Crystal  Symmetry  Case  Theory  Remark  Result  experiment
W$_3$Sr  P2$_1$/m  -  r²SCAN  -  largest atomic moment 0.19 μB; magnetisation 0.00 T; size of the spin polarisation at Fermi level 0.00 %; lead of parallel spins over the best other order -23 meV per magnetic atom  -
Al$_3$Co$_4$Ge  Im$\bar{3}$m  -  r²SCAN  -  shear modulus 117 GPa; Young's modulus 291 GPa  -
TaRhCu  I4mm  (110) surface  r²SCAN  -  work function 4.9 eV  -
Au$_2$Si$_3$Bi  Cmcm  spin-paired calculation  r²SCAN  -  density 8.54 g/cm³; cohesive energy 3.81 eV/atom; states at Fermi level 0.211 per eV per atom  -
Cr$_3$KCs$_2$H$_{12}$  R$\bar{3}$m  -  r²SCAN  -  formation energy -0.2 eV/atom  -
GaRuMn$_3$Sb$_5$  R3m  -  r2SCAN+rVV10  the magnetic order is undecided  net magnetic moment 1.1 μB/atom  -
MoHfO$_4$  P2$_1$/c  -  r2SCAN+U  -  formation energy -2.9 eV/atom  -
CoF3  I41/a  -  r2SCAN+U  -  formation energy -2.1 eV/atom  CoF3 (R-3c): formation enthalpy = -2.05 eV/atom (298 K)
Ba2Ni2O5  R32  -  the RPA on the spins' coupling (on r2SCAN+U's orbitals)  -  lead of parallel spins by the RPA -93 meV per magnetic atom; coupling across one anion by the RPA -31.2 meV  -
Co$_2$Fe$_3$  R$\bar{3}$m  -  r²SCAN  -  shear modulus 124 GPa; Young's modulus 310 GPa  -
TiSc$_2$O$_5$  C2/m  -  r²SCAN  -  formation energy -3.6 eV/atom  -
Rh$_2$AlFeO$_6$  Cm  -  r2SCAN+U  -  bulk modulus 182 GPa  -
RuTi$_2$Sr$_2$N$_5$  Immm  -  r²SCAN  -  volume 14 Å³/atom  -
Fe$_3$VTi$_2$Ge$_3$  Pnma  -  r²SCAN  -  density 7.02 g/cm³; energy above competing phases 32 meV/atom; cohesive energy 4.81 eV/atom; states at Fermi level 0.59 per eV per atom  -
ZnO  F-43m  -  r²SCAN  -  shear modulus 41 GPa; Young's modulus 113 GPa  ZnO (P63mc): shear modulus = 44.2 GPa; ZnO (wurtzite, P63mc): Young's modulus = 124 GPa (Voigt average from measured single-crystal stiffnesses)
TiFeLa$_2$AsN$_3$  P4/nmm  (001) slab  r²SCAN  -  surface energy 1.1 J/m2  -
CrAgS$_2$  P6$_3$mc  -  r²SCAN  -  density 5.06 g/cm³; energy above competing phases 28 meV/atom; cohesive energy 3.78 eV/atom  -
TiRu2  Cm  -  r²SCAN  -  volume 14 Å³/atom  -
Fe$_9$F$_{31}$  P$\bar{3}$m1  -  r2SCAN+U  -  largest atomic moment 4.10 μB; magnetisation 0.00 T; lead of parallel spins over the best other order -166 meV per magnetic atom  -
Re3OsN  Pmma  -  r²SCAN  -  volume 13 Å³/atom  -
GaTlSe$_2$  C2/c  (130) slab  r2SCAN+rVV10  perhaps lowered by a distortion  surface energy 0.2 J/m2  -
ScTi3N5  P-1  -  r²SCAN  -  formation energy -1.7 eV/atom  -
LaSc2Ge3  Pnma  -  r²SCAN  -  density 5.52 g/cm³; energy above competing phases 195 meV/atom; cohesive energy 4.67 eV/atom; states at Fermi level 0.72 per eV per atom  -
BeSrRb$_2$H$_6$  P$\bar{1}$  -  r²SCAN  -  density 2.64 g/cm³; energy above competing phases 38 meV/atom; cohesive energy 2.53 eV/atom  -